DFT results

## intermetallic Ta2Pd3 [I4/mmm, no. 139], (110) face, 7.9 Å film
SevenNet-l3i5 (machine-learned potential) results
surface energy σ: 1.56 J m⁻²

## mercury zinc telluride (Hg3ZnTe4) [R3m, no. 160], (11-20) face, 9.1 Å film
GGA-PBEsol results
surface energy σ: 0.17 J m⁻²

## intermetallic Ti6Co7 [R-3m, no. 166], (10-11) face, 4.0 Å film
MACE-MPA-0 (machine-learned potential) results
surface energy σ: 2.22 J m⁻²

## intermetallic Ir7Rh3 [C2/m, no. 12], (110) face, 11.0 Å film
HSE results
remark: doubtful: it includes the strain energy of another functional's geometry
surface energy σ: 3.25 J m⁻²

## magnesium lanthanum hafnium oxide (MgLa2HfO6) [R-3, no. 148], (11-20) face, 8.6 Å film
r²SCAN results
remark: doubtful: the reference from which the result counts may be unsound
surface energy σ: 1.22 J m⁻²

## TiNb2Si6 [C222], (001) surface, 6.6 Å film
r²SCAN results
surface energy σ: 2.35 J m⁻²

## Hf4SiP [P4/mcc, no. 124], (101) face, 8.1 Å film
r²SCAN results
surface energy σ: 2.22 J m⁻²

## Zr2BN [Cmcm, no. 63], (001) face, 8.0 Å film
HSE results
remark: doubtful: it includes the strain energy of another functional's geometry
surface energy σ: 2.74 J m⁻²

## Mg2Cd2S3Te [P3m1], (11-20) surface, 8.4 Å film
LDA results
remark: doubtful: it includes the strain energy of another functional's geometry
surface energy σ: 0.46 J m⁻²

## strontium tin fluoride (SrSnF6) [Fm-3m, no. 225], (001) face, 17.5 Å film
SevenNet-l3i5 (machine-learned potential) results
surface energy σ: 0.31 J m⁻²

## intermetallic Sr4RhAg2 [C2/m, no. 12], (110) face, 4.4 Å film
HSE results
remark: doubtful: it includes the strain energy of another functional's geometry
surface energy σ: 0.53 J m⁻²

## MgHgTe2 [I-42d], (110) surface, 6.8 Å film
N12 results
surface energy σ: 0.19 J m⁻²

## scandium bismuth selenide (Sc5Bi4Se) [I4/mmm, no. 139], (100) face, 8.3 Å film
HISS results
remark: doubtful: it includes the strain energy of another functional's geometry
surface energy σ: 0.95 J m⁻²

## Cu3Au-type Pt3In, (311) face, 6.0 Å film
HSE results
remark: doubtful: it includes the strain energy of another functional's geometry
surface energy σ: 1.75 J m⁻²

## lanthanum tantalum silicide (LaTaSi3) [P63/mmc, no. 194], (11-20) face, 6.2 Å film
HSEsol+SOC results
remark: doubtful: it includes the strain energy of another functional's geometry
surface energy σ: 1.86 J m⁻²

## wolframite-type iron orthovanadate [P2/c, no. 13], (001) face, 9.5 Å film
r²SCAN results
remark: not the ground state; doubtful: it includes the strain energy of another functional's geometry
surface energy σ: 1.04 J m⁻²

## BaMnPF [P4/nmm, no. 129], (100) face, 7.9 Å film
LDA+U results
remark: doubtful: it includes the strain energy of another functional's geometry
surface energy σ: 1.00 J m⁻²

## zirconium titanium tungsten nitride (ZrTi2WN2) [Amm2, no. 38], (010) face, 10.4 Å film
MS0 results
remark: doubtful: it includes the strain energy of another functional's geometry
surface energy σ: 2.02 J m⁻²

## intermetallic RhBi4 [P4/nbm, no. 125], (110) face, 19.9 Å film
MACE-MPA-0 (machine-learned potential) results
surface energy σ: 0.46 J m⁻²

## intermetallic Co4NiAl5 [P4/mmm, no. 123], (101) face, 11.0 Å film
SevenNet-0 (machine-learned potential) results
surface energy σ: 2.38 J m⁻²

## intermetallic TaNbNi2Al4 [Cm, no. 8], (010) face, 9.4 Å film
HSE results
remark: doubtful: it includes the strain energy of another functional's geometry
surface energy σ: 1.89 J m⁻²

## orthorhombic LuFeO3 [Pnma, no. 62], (100) face, 8.3 Å film
GGA-PBEsol results
remark: doubtful: the reference from which the result counts may be unsound
surface energy σ: 1.17 J m⁻²

## intermetallic YAu4 [C2/m, no. 12], (110) face, 10.6 Å film
GGA-PBEsol results
surface energy σ: 1.41 J m⁻²

## Ba2HgAsBi [Cmc21, no. 36], (110) face, 9.2 Å film
SevenNet-l3i5+D3(BJ) (machine-learned potential) results
surface energy σ: 0.55 J m⁻²